DFT results

## amorphous Si3N4 substrate covered with NH2 at 4.3 per nm² and NH at 4.3 per nm², etch step (*N)3Si(OH) + H2O(g) + H2O(g) → (*N)2Si(OH)2 + *NH + H2O(g) (H2O breaking the Si-N back bond, with a second H2O as the proton's relay), attack on the 1.75 Å bond of the Si with pre-reaction bonds to O (1.65 Å) and N (1.74, 1.75, 1.77 Å), in a cell of 1.16 nm²
rev-vdW-DF2//r²SCAN+rVV10 results
remark: not checked against measurements; one patch of a glass that a learned potential made; one site of one small amorphous model; the surface is metastable, as it has a lower form
co-adsorption energy of both molecules before reaction (negative if bound): -1.18 eV
reaction energy (from the separated reactants to the separated products, at the best site found): -0.64 eV

## α-cristobalite SiO2(101) with 2.4 OSiMe3 and 2.4 OH per nm², etch step (*O)Si(CH3)3 + HF(g) + NH3(g) → *OH + NH3(g) + SiF(CH3)3(g) (HF breaking the last Si-O back bond, with NH3 as the proton's relay), 1.63 nm² cell
HSE06-D3(BJ)//r²SCAN+rVV10 results
remark: not checked against measurements; a proton is already shared or passed in the adsorbed state
co-adsorption energy of both molecules before reaction (negative if bound): -1.42 eV

## GaN (0001) slab carrying 0.75 F per top Ga, etch step *GaF2 + *N + HF(g) + H2O(g) → *GaF2-F + *N-H + H2O(g), where F is shared with Ga (HF splitting its H-F bond over GaF2 and N, with H2O as the proton's relay), 1.05 nm^2 surface supercell
HSE06-D3(BJ)//r²SCAN+rVV10 results
remark: not checked against measurements; the polar slab has an unscreened field
co-adsorption energy of both molecules before reaction (negative if bound): -3.13 eV

## H-terminated Ge(110) (one H per surface Ge atom), etch step (*Ge)(*GeH)2Ge(OH) + H2O(g) + NH3(g) → (*Ge)(*GeH)Ge(OH)2 + *GeH2 + NH3(g) (H2O breaking the Ge-Ge chain bond, with NH3 as the proton's relay), supercell cross-section 1.36 nm²
HSE06-D3(BJ)//r²SCAN+rVV10 results
remark: not checked against measurements
co-adsorption energy of both molecules before reaction (negative if bound): -0.84 eV
reaction energy (from the separated reactants to the separated products): 1.03 eV
reaction energy (from the separated reactants to the adsorbed products, before desorption): 0.82 eV
desorption energy of the gaseous product: 0.21 eV

## amorphous Si2N2O with 1.7 × 10¹⁴ NH2/cm², 3.4 × 10¹⁴ OH/cm² and 3.4 × 10¹⁴ NH/cm², etch step (*O)SiF3 + HF(g) + HF(g) → *OH + HF(g) + SiF4(g) (HF breaking the last Si-O back bond, with a second HF as the proton's relay; once the site has reacted with 2 HF; the site also has a dative bond to *NH2), at the Si initially bonded to F at 1.64, 1.64 and 1.67 Å, N at 1.75 Å and O at 1.77 Å, breaking its 1.77 Å bond, 1.18 nm² cell
HSE06-D3(BJ)//r²SCAN+rVV10 results
remark: not checked against measurements; a proton is already shared or passed in the adsorbed state; one patch of a glass that a learned potential made; one site of one small amorphous model; other bonds change too; the reference surface relaxed to a lower form; the surface is metastable, as it has a lower form
co-adsorption energy of both molecules before reaction (negative if bound): -1.31 eV

## AlN(10-10) surface with one OH on every surface Al atom and one H on every surface N atom, etch step *Al + *NH + HCl(g) + H2O(g) → *Al-Cl + *NH-H + H2O(g) (HCl splitting its H-Cl bond over Al and NH, with H2O as the proton's relay), supercell cross-section 0.93 nm²
rev-vdW-DF2//r²SCAN+rVV10 results
remark: not checked against measurements; the surface is metastable, as it has a lower form
co-adsorption energy of both molecules before reaction (negative if bound): -0.95 eV
reaction energy (from the separated reactants to the separated products): 1.62 eV
reaction energy (from the separated reactants to the adsorbed products, before desorption): 1.18 eV

## Si0.5Ge0.5(100) with an Si-OH and an Ge-H end to every dimer, on alternate sides of the row, etch step (*Ge)(*GeH)(*Si)Si(OH) + HF(g) + HF(g) → (*Ge)(*GeH)(*Si)SiF + HF(g) + H2O(g) (HF replacing OH, with a second HF as the proton's relay), site with one Si atom initially bonded to one O (1.66 Å), one Si (2.37 Å) and two Ge (2.39, 2.46 Å), 1.22 nm² surface cell
ωB97M-V//r²SCAN+rVV10 results
remark: not checked against measurements; one random arrangement of the alloy
co-adsorption energy of both molecules before reaction (negative if bound): -1.05 eV
reaction energy (from the separated reactants to the separated products): -0.39 eV
reaction energy (from the separated reactants to the adsorbed products, before desorption): -1.24 eV
desorption energy of both gaseous products: 0.84 eV